Calculations on HfCp(NMe2)3 adsorbed on TiN(111), with a full layer of O in the places of the next N (molecularly adsorbed at 0.68 per nm²) with rev-vdW-DF2 (remark: an idealized termination; a bond of the surface opens) yield a shortest interfacial N-Ti bond, adsorbate N to substrate Ti of 2.06 Å.